Computed values

compound, space group, method, result
Mn3SnN antiperovskite, -, r²SCAN, mass density 7.24 g/cc; energy relative to competing phases -8 meV/atom; cohesive energy per atom 3.88 eV atom⁻¹; density of states at the Fermi level 0.32 per eV per atom
CsLu2Cu3Se5, "Cmcm, No. 63", r²SCAN, mass density 6.99 g/cc; energy relative to competing phases 14 meV/atom; cohesive energy per atom 4.32 eV atom⁻¹